Computed values

Calculations on Ga₃Ni₂Sr₃ (space group C2/m, monoclinic) with r2SCAN yield an average Sr Bader charge of 1.30 e, an average Ni Bader charge of -0.72 e and an average Ga Bader charge of -0.82 e.